Simulation summary

Q: What does r2SCAN meta-GGA give for Li7PbBi (P3m1) (no spin)?
A: The D<sub>calc</sub> is 4.60 g/cm^3, the atomisation energy per atom is 2.26 eV atom⁻¹ and the total DOS at the Fermi energy is 0.12 per eV per atom.